Formula	Symmetry	Functional	Remark	ΔH$_{mix}$ relative to Rb$_{2}$Sb$_{2}$SSe$_{3}$ (P1) and Rb$_{2}$Sb$_{2}$STe$_{3}$ (P1) [meV atom⁻¹]
Rb2Sb2STeSe2	P1	PET-OMAD-S (machine-learned potential)	doubtful: the cell and its end members may not have kept one structure	4.279